DFT results

Pt2 Re1 (P6₃/mmc) by r2SCAN meta-GGA => calculated bandgap 0.00 eV
Ga1 Ge1 Ni3 Zn1 (P-6m2), spin-orbit: if heavy by r2SCAN meta-GGA => ρ(300 K) for 8 nm × 8 nm wire (r2SCAN, SOC-corrected where applicable) 6.8 uOhm cm
NiIr2O6 (P42/mnm) by r2SCAN meta-GGA => ΔEf -0.99 eV per atom
Bi2 O1 Rb6 (21-31) surface (R-3) by r2SCAN meta-GGA => surface energy σ 0.21 J m-2
Br1 Ga1 Te1 (Pnma) by HSE06+D3 => ΔEf -0.65 eV per atom
CsCl-type TbAl by r2SCAN meta-GGA => bulk modulus B 67 GPa
Al2 Ca3 O12 Sn2 Ti1 (I4₁/acd) by r2SCAN meta-GGA => rigidity modulus 72 GPa, modulus of elasticity 184 GPa
scheelite-type PrVO₄ by r2SCAN+U => bulk modulus B 143 GPa